Calculated properties

formula & space group & method & remark & m$_e$* [mₑ] \\
\hline
ZrAl$_2$PbO$_6$ & P$\bar{3}$m1, trigonal & r2SCAN & - & 1.56 \\
IrInS & Pmn21 & r2SCAN & doubtful & 1.82 \\
KAg2AlF6 & Fm-3m & r2SCAN & - & 0.53 \\
Ga$_2$MgGeN$_4$ & I$\bar{4}$2m, tetragonal & LDA & - & 0.21 \\
B$_4$PAsSb$_2$ & Pmm2, orthorhombic & r2SCAN & - & 0.33 \\
AlGaPSb & I2$_1$2$_1$2$_1$, orthorhombic & r2SCAN & - & 0.17 \\
K$_2$TeI$_6$ & Fm$\bar{3}$m, cubic & r2SCAN & - & 0.28 \\
Bi$_4$S$_3$O$_4$ & Amm2, orthorhombic & HSE06 & doubtful & 0.46 \\